Simulation summary

* CoO₆RuSb₂ [P4mm], under an applied pressure of 1 GPa: rev-vdW-DF2 average DOS within approximately ±0.2 eV of the Fermi level 0.549 states/eV per atom, DOS spin polarization near E_F -35.37 %, maximum spin magnetic moment on a single atom 2.022 μB